{"compound": "Ru₂MnGe", "space_group": "Fm3̄m", "method": "r²SCAN", "shear modulus μ [GPa]": 127, "Young modulus [GPa]": 324}
{"compound": "Dy₃BiO₃", "space_group": "P1̄", "method": "r²SCAN", "shear modulus μ [GPa]": 35, "Young modulus [GPa]": 90}
{"compound": "CdGe₂Te₂Br₂", "space_group": "P3̄m1", "method": "r²SCAN", "shear modulus μ [GPa]": 11, "Young modulus [GPa]": 28}
{"compound": "YZrSi₂O₃N₃", "space_group": "Cc", "method": "r²SCAN", "shear modulus μ [GPa]": 98, "Young modulus [GPa]": 247}
{"compound": "ordered Zr₀.₂₅Ti₀.₇₅", "space_group": "P6/mmm", "method": "r²SCAN", "shear modulus μ [GPa]": 51, "Young modulus [GPa]": 131}
{"compound": "ScW₂B₆", "space_group": "R3̄m", "method": "r²SCAN", "shear modulus μ [GPa]": 194, "Young modulus [GPa]": 474}
{"compound": "Ba₂AgAs", "space_group": "Fm3̄m", "method": "r2SCAN+rVV10", "shear modulus μ [GPa]": 23, "Young modulus [GPa]": 57}
{"compound": "YTc₂Si", "space_group": "Cmcm", "method": "r2SCAN+rVV10", "shear modulus μ [GPa]": 77, "Young modulus [GPa]": 191}
{"compound": "ScAsS", "space_group": "P4/nmm", "method": "r²SCAN", "shear modulus μ [GPa]": 35, "Young modulus [GPa]": 91}
{"compound": "V₃O₄", "space_group": "I4₁32", "method": "r²SCAN", "shear modulus μ [GPa]": 83, "Young modulus [GPa]": 214}
{"compound": "Zn₃AsI₃", "space_group": "Pmm2", "method": "r2SCAN+rVV10", "shear modulus μ [GPa]": 16, "Young modulus [GPa]": 40}
{"compound": "TlPb₂", "space_group": "P3̄m1", "method": "r²SCAN", "shear modulus μ [GPa]": 9, "Young modulus [GPa]": 25}
{"compound": "MgCr2O(PO4)2", "space_group": "Pnma", "method": "r2SCAN+U", "shear modulus μ [GPa]": 56, "Young modulus [GPa]": 139}
{"compound": "PbBiCrTiO₆", "space_group": "R3", "method": "r2SCAN+U", "shear modulus μ [GPa]": 77, "Young modulus [GPa]": 197}
{"compound": "CuGaCl₄", "space_group": "P4̄2c", "method": "r2SCAN+U+rVV10", "shear modulus μ [GPa]": 9, "Young modulus [GPa]": 23}
{"compound": "AgCd₃", "space_group": "I4/mmm", "method": "r²SCAN", "shear modulus μ [GPa]": 9, "Young modulus [GPa]": 26}